We ran r²SCAN+rVV10 on BiP2O6F in P2_1 and found that its calculated band gap is 5.3 eV.
We ran r²SCAN+U on MnFe2IrO6 in R-3 and found that its largest atomic moment is 3.88 μB, its magnetisation is 0.44 T and its lead of parallel spins over the best other order is -168 meV per magnetic atom.
We ran r²SCAN+U+rVV10 on Mg4Co8Si16O39ClF9 in P1 and found that its formation energy is -2.8 eV/atom.
We ran r²SCAN on Mo3Fe2 in P4/m and found that its magnetic moment is 0.0 μB/atom.
When InTiO3 in P-3 is calculated with r²SCAN+U, the density is 5.05 g/cm³ and the energy above competing phases is 54 meV/atom.
We ran r²SCAN on Ta3BC2 in Cmcm and found that its calculated band gap is 0.0 eV.
We ran r²SCAN on La2Ge2VN5 in P-4 and found that its calculated least direct gap is 1.54 eV.
When Ti3MnFe4Co4AlSi3 in Fm-3m is calculated with r²SCAN, the volume is 11 Å³/atom.